| formula | system | theory | remark | C_Q(⁶⁷Zn) [MHz] | asymmetry η_Q of the quadrupole coupling tensor |
|---|---|---|---|---|---|
| underdense amorphous InGaZnO4 of density 5.24 g/cm³ | Zn atom (neighbours O at 1.88, 1.90 and 1.91 Å; nearest metal Zn at 2.79 Å; 2.65 Å from the defect) at an O vacancy (charge +2; the missing O was bonded to 1 In, 1 Ga and 1 Zn; nearest metals In at 2.2 Å, Zn at 2.7 Å, Ga at 2.8 Å, Zn at 3.0 Å and Zn at 3.2 Å) | HSE06 on r²SCAN geometries | such values missed their lab check; a learned potential made the glass | 49.5 | 0.22 |